Computed values

| Compound | Space group | Theory | Bulk modulus [GPa] |
|---|---|---|---|
| Bi3Rb2 | Immm | r2SCAN+rVV10 | 24 |
| Ti4Ca4O11 | P1 | r2SCAN+rVV10 | 164 |